Calculated properties

- amorphous VN, without spin: DFT-r2SCAN (remark: not checked against measurements; a learned potential made the glass; rough, from one cell) bulk modulus 230 GPa
- lone lithium (Li) atom on free-standing monolayer h-BN with a six-atom vacancy (one ring) singly H-terminated at each of 6 rim atoms, initial adsorption site, periodic layer of 72 atoms per supercell: r2SCAN+rVV10 highest filled level relative to the vacuum (on the atom's side) -2.80 eV, lowest empty level relative to the vacuum (on the atom's side) -1.86 eV
- TaN (P-6m2), interstitial C, another low site, C takes a site of N and pushes that atom out, C next to 1 N, host N displaced off the lattice sites, 0.61 Å from the nearest ideal N site: r2SCAN+rVV10 on rescaled r2SCAN geometries (remark: not checked against measurements) relative energy (above r2SCAN's most stable site, which has C next to 1 N, host N displaced off the lattice sites; without zero-point energy) 0.00 eV
- interstitial O in amorphous In-Zn oxide (In:Zn = 1:3), charge -2, as an oxide ion, with O bonded to Zn at 1.91 Å, Zn at 1.96 Å, Zn at 2.00 Å, Zn at 2.39 Å: DFT-r2SCAN (remark: a learned potential made the glass) highest harmonic wavenumber of the defect's atoms, with the host held 513 cm-1, Bader charge of that O -1.28 e
- low quartz (O2Si), C_i center, charge -1, spin 1/2, about C1 symmetry, nucleus: C with 1 O at 1.33 Å and 2 Si at 1.81 Å, part of the defect and with the most spin: DFT-HSE06 isotropic ¹³C hyperfine coupling a 39.5 MHz, axial ¹³C hyperfine coupling b (A∥ = a + 2b) 55.6 MHz, net spin on the atom (in its Voronoi cell) 0.612 electrons, net s spin on the atom (in its PAW sphere) 0.016 electrons, net p spin on the atom (in its PAW sphere) 0.289 electrons
- polar orthorhombic (Pca21) Hf0.5Zr0.5O2 with La on 6.25% of the cation sites and compensating vacancies on 1.56% of the O sites, (001) film at 0% biaxial strain, one quasi-random Hf15Zr15La2O63 cell, uniform polarization reversal through the tetragonal structure: r2SCAN+rVV10 (remark: not checked against measurements; the tetragonal structure is distorted) switching barrier 56.8 meV per formula unit, energy of the reversed state relative to the start, with the dopants left in place 42.7 meV per formula unit, spontaneous polarization (half the charge switched along c) 46.7 μC/cm²
- bare Cu(111), reaction C2H3O2* + H2 → AcOH + H* at a full inhibitor layer of acetic acid (bound by AcOH → C2H3O2* + ½ H2; 6.7 per nm²), 1.48 nm² cell, gas at 10 Pa: transition-state theory on r2SCAN+rVV10 (remark: this method missed its lab check on layers' densities and losses; a higher saddle may lie on the way; other bonds change too) log10 of the net rate per site in s⁻¹, ignoring competing reactions (150 °C) -6.0, log10 of the net rate per site in s⁻¹, ignoring competing reactions (250 °C) -4.4, log10 of the net rate per site in s⁻¹, ignoring competing reactions (350 °C) -3.3, log10 of the net rate per site in s⁻¹, ignoring competing reactions (450 °C) -2.4
- bare Mo(110), pivalic acid adsorbed, 1.12 nm² cell: rev-vdW-DF2//r2SCAN+rVV10 (remark: this method missed its lab check on desorption) molecular adsorption energy (negative if bound) -1.87 eV
- L10 TiAl(111) with one adsorbed O atom per cell, simulation cell covering 111 Å² of surface: r2SCAN + Boltzmann transport (remark: this method missed its lab check on pure metals) diffuseness 1 - p of electron scattering (share of drift momentum lost, 0 if specular) 0.861, added resistivity times thickness per surface of a thick film (averaged over current directions) 15.71 μΩ cm nm, added resistivity times thickness per surface of a thick film (current along [1-10]) 12.15 μΩ cm nm, added resistivity times thickness per surface of a thick film (current along [11-2]) 19.27 μΩ cm nm, diffuse-scattering cross-section per defect 3.9 Å², rise in resistivity times thickness over the clean surface's, scaled to one defect per nm² 0.71 μΩ cm nm
- (2×2)-O/Ru(0001) with 1/4 ML of O at hcp sites, reaction MoF6 → MoF5* + F*, 1.01 nm² supercell, gas pressure 10 Pa: transition-state theory on optB88-vdW//r2SCAN+rVV10 (remark: r2SCAN+rVV10 missed its lab check on sticking probabilities) Arrhenius activation energy of the reaction from the adsorbed state (250 °C) 0.05 eV, log10 of the rate constant of the reaction from the adsorbed state in s⁻¹ (250 °C) 11.9, log10 of the forward rate per site in s⁻¹, ignoring the reverse reaction (250 °C) 4.2
- a-In–Ga–Zn–O with cation ratio In:Ga:Zn = 10:1:1, In atom (bonded to 5 O; 3.61 Å from the defect) at an O vacancy holding one H (charge +1; as H on metal; the missing O was bonded to 3 In; nearest metals In at 1.8 Å, In at 2.2 Å, In at 2.3 Å, In at 3.2 Å and In at 3.6 Å): DFT-r2SCAN (remark: such values missed their lab check, which had only other elements; a learned potential made the glass) quadrupole coupling C_Q of ¹¹⁵In -244 MHz, field-gradient asymmetry η 0.71
- amorphous In-Ga-Zn oxide (In:Ga:Zn = 3:2:1), In atom (neighbours O at 2.08, 2.15, 2.15, 2.27 and 2.55 Å; nearest metal Zn at 3.13 Å; 2.15 Å from the defect) with the most spin in its sphere at an O vacancy (charge +1; the missing O was bonded to 2 In and 2 Ga; nearest metals In at 2.1 Å, Ga at 2.3 Å, In at 2.3 Å, Ga at 2.4 Å and In at 3.0 Å): DFT-r2SCAN (remark: a learned potential made the glass; it may ionize in a larger cell; this form is never the stable one in HSE06) net s spin on the atom (in its PAW sphere) 0.104 electrons, net p spin on the atom (in its PAW sphere) 0.050 electrons, net d spin on the atom (in its PAW sphere) 0.003 electrons
- the reaction CHCCHCHC* → CCHCHC* + CH* on W(110): r2SCAN+rVV10//rev-vdW-DF2 (remark: not checked against measurements) reaction energy (each species adsorbed separately) -0.53 eV
- Hf0.5Zr0.5O2 in the polar orthorhombic Pca2_1 structure with Al replacing 6.25% and Sc replacing 6.25% of the cations, charge-balanced by vacancies on 3.12% of the O sites, σ = 0, Hf14Zr14Al2Sc2O62 SQS (one configuration), homogeneous P reversal through P4_2/nmc: DFT-PBEsol (remark: not checked against measurements; a more distorted form of the stress-free polar phase is lower; probably an upper bound) switching barrier 48.8 meV per formula unit
- vacancy of W in free-standing monolayer WSe2 (2H) under 2% biaxial compression: rev-vdW-DF2 (remark: such values missed their lab check) transition level above valence band (+1/0) -0.07 eV, transition level below conduction band (+1/0) 1.62 eV, transition level relative to the vacuum level (+1/0) -5.31 eV, transition level above valence band (0/-1) 1.05 eV, transition level below conduction band (0/-1) 0.50 eV, transition level relative to the vacuum level (0/-1) -4.19 eV
- Cl_O defect in melt-quenched amorphous InGaZnO4 (quench rate: 270 K/ps), where the host O had bonds of 1.82 Å to Ga and 2.14 and 2.32 Å to In, Fermi level at the bottom of the conduction band, with respect to 1/2 Cl2 and 1/2 O2: DFT-r2SCAN (remark: a learned potential made the glass; not checked against measurements; one site in one model; in a larger cell the conduction band may take its electrons; includes a lasting rearrangement of the glass) formation energy (charge -1) 2.63 eV